Q: What does r2SCAN ΔSCF give for a Ga atom (with a share of the trapped electrons; neighbours O at 1.85, 1.90 and 1.95 Å; nearest metal Ga at 2.39 Å; 1.49 Å from the defect) at an O vacancy (charge 0; the missing O was bonded to 3 Ga; nearest metals Ga at 1.5 Å, Ga at 1.6 Å, Ga at 2.8 Å, Ga at 3.1 Å and Ga at 3.7 Å) in amorphous Ga-Zn-O with Ga:Zn = 5:1 (remark: not checked against measurements; a learned potential made the glass)?
A: The ΔBE(Ga 2p) relative to the Ga mean in the defect-free film is -0.21 eV.